| compound | symmetry | case | method | remark | result |
|---|---|---|---|---|---|
| Si(110) surface with its remaining dangling bonds terminated by H | - | reaction SiH3CH3(g) → SiH3* + CH3* (dissociative adsorption) at two top atoms that face each other across a trough (bare Si and bare Si), cell cross-section 1.25 nm² parallel to the surface | r²SCAN+rVV10 | not checked against measurements | adsorption energy before reaction (negative if bound) -0.23 eV; E(product) − E(separated reactants) -2.21 eV |
| γ-InSe (R3m) doped with Zn on 3.12% of the In sites (5.3×10²⁰ cm⁻³) | - | bulk, neutral dopants in a periodic supercell, site with 3 Se and 1 In neighbors below the layer midplane (along z), pristine r2SCAN+rVV10 lattice constants, 3m site symmetry, SOC neglected | TASK on r²SCAN+rVV10 geometries | the same calculation in HSE06 missed its lab check; another form is close in energy, and other methods may prefer it | calculated band-gap change ΔE$_g$ for jellium hole doping of the pure host to the same carrier concentration 0.018 eV; increase in the absorption threshold energy on adding the same number of holes to the undoped host in jellium 0.625 eV; hole effective mass from the plasma frequency (undoped host in jellium, same p) 0.581 m_0; ħω_p (unscreened, undoped host with jellium background, equal hole density) 1.12 eV |
| bare Ta(110) surface | - | ordered monolayer of the thiol C11H24OS (R-SH → RS* + ½ H2, R = 11-hydroxyundecyl), areal density 3.72 nm⁻², 2-molecule supercell | BEEF-vdW on rev-vdW-DF2 geometries | this kind of calculation missed its lab check; such changes were mostly too negative | ΔWF upon coating -1.95 eV |
| clean GaP(110) | - | etch step *Ga + *PH2 + HCl(g) → *Ga-Cl + PH3(g) (HCl turning PH2 into PH3; once the site has reacted with 2 HCl), simulation cell with a 1.25 nm² cross-section parallel to the surface | rev-vdW-DF2//r²SCAN+rVV10 | not checked against measurements | adsorption energy before reaction (negative if bound) -0.39 eV; ΔE$_r$ from isolated reactants to desorbed products 0.49 eV; energy of reaction at the most favorable site found, from isolated reactants to desorbed products -0.75 eV; reaction energy before product desorption, relative to the separated reactants -0.34 eV |
| monoclinic ZrO2 | P21/c | Ru on Zr's site, charge +2, spin 1, about C1 symmetry, nucleus: O with 1 Ru at 1.99 Å and 2 Zr at 2.12 to 2.13 Å, 1.99 Å from the atom with the most spin | r²SCAN on HSE06 geometries | the ground state is unsure | ¹⁷O nuclear quadrupole coupling e²Qq/h -6.05 MHz; integrated spin magnetization in the atom's Voronoi volume 0.045 electrons |
| cubic BN (F-43m) doped with Be on 1.56% of the B sites (1.3×10²¹ cm⁻³) | - | periodic neutral impurities, r2SCAN lattice of the undoped host, spin-orbit coupling neglected | HSE06 on r²SCAN geometries | not checked against measurements | number of free holes contributed by each dopant atom 1; calculated intrinsic band gap of the host material 5.786 eV |
| amorphous In-Ga-Zn-O (In:Ga:Zn = 2:1:3) | - | O atom (bonded to 2 In and 2 Zn; 3.27 Å from the defect) at an O vacancy (charge 0; the missing O was bonded to 3 In and 1 Zn; nearest metals Zn at 1.9 Å, In at 1.9 Å, In at 2.1 Å, In at 2.3 Å and Ga at 3.3 Å) | LAK on r²SCAN geometries | such values missed their lab check; a learned potential made the glass | ¹⁷O C_Q 1.04 MHz |
| GaAlSb2 | P-4m2 | interstitial C, an ordered alloy | DD-RSH-CAM | a charge may not be stable; a lower state may be missing; spin-orbit coupling matters here, and is left out; this method missed its lab check | E(−/2−) - E$_{VBM}$ 0.95 eV; E$_{CBM}$ - E(−/2−) 0.21 eV |